Simulation summary

[r2SCAN+U and HSE06] TmCrO3 [Pnma]: position of the strongest infrared absorption band = 486 cm^-1, integrated intensity of the strongest infrared absorption band = 591 km/mol, total IR intensity = 4243 km/mol, highest longitudinal-optic (LO) polar mode frequency = 738 cm^-1